With harmonic transition-state theory on optB88-vdW//rev-vdW-DF2, we obtain for the surface reaction between RhCl(PF3)2* and Zn(C2H5)* giving Rh(PF3)2* and Zn(C2H5)Cl* on rhodium (111) (remark: the same calculation in rev-vdW-DF2 missed its lab check on barriers; only an estimate, as no saddle converged; a reactant or product has no intact minimum) a log10 of the forward rate constant in s⁻¹ (200 °C, per site at unit coverages) of 7.2, a log10 of the forward rate constant in s⁻¹ (300 °C, per site at unit coverages) of 8.2 and a log10 of the forward rate constant in s⁻¹ (400 °C, per site at unit coverages) of 8.9.
With harmonic transition-state theory on rev-vdW-DF2, we obtain for the surface reaction O2(ad) → 2 O(ad) on Ru(10-15) with coadsorbed C2H5 (5.9 nm⁻²) (1.35 nm² surface supercell) (remark: this method missed its lab check on clean surfaces' barriers; it may split as it lands; the layer has a lower arrangement that the search missed; the layer rearranges into a higher form than its reference, and a lower one may exist; the search may have missed a lower arrangement of the layer) a log10 of the forward rate constant in s⁻¹ (200 °C) of 12.3, a log10 of the forward rate constant in s⁻¹ (300 °C) of 12.5 and a log10 of the forward rate constant in s⁻¹ (400 °C) of 12.6.
Calculations on MoF6* + Al* -> MoF5* + AlF* on Mo (110) with harmonic transition-state theory on RPBE//rev-vdW-DF2 (remark: an adsorbed state has a lower form, perhaps behind a barrier; the barrier may be too low, as DFT didn't follow the whole path) yield a log10 of the forward rate constant in s⁻¹ (200 °C, per site at unit coverages) of 11.8, a log10 of the forward rate constant in s⁻¹ (300 °C, per site at unit coverages) of 12.0 and a log10 of the forward rate constant in s⁻¹ (400 °C, per site at unit coverages) of 12.1.
With harmonic transition-state theory on r²SCAN+rVV10//rev-vdW-DF2, we obtain for the reaction CH2C(CH)OH* → CH2COH* + CH* on Ir(111) (remark: the same calculation in rev-vdW-DF2 missed its lab check on barriers) a log10 of the forward rate constant in s⁻¹ (200 °C) of 7.4, a log10 of the forward rate constant in s⁻¹ (300 °C) of 8.3, a log10 of the forward rate constant in s⁻¹ (400 °C) of 9.0 and a log10 of the backward rate constant in s⁻¹ (300 °C, per site at unit coverages) of 2.9.